DFT results

[LAK + Boltzmann transport with a constant mean free path] CsCl-type MgPd (Pm-3m), r2SCAN structure (remark: the same calculation in r2SCAN missed its lab check; the lattice has imaginary phonons at 295 K in one or more functionals): apparent carrier density from the size of the mean Hall coefficient at 295 K = 11.2 ×10²² cm⁻³, Hall mobility at 295 K per nm of mean free path = 0.680 cm²/(V s)